Computed values

With scalar-relativistic MP2, we obtain for the Sc + Ta system (two neutral atoms in free space) (lowest electronic state found, relative to the separated-atom limit) (remark: not checked against measurements; lacks spin-orbit coupling, which matters here; less sure, as one determinant describes the pair poorly; far from CCSD(T), as second order isn't enough) a pair potential V(r) at r = 2 Å of -2.357 eV.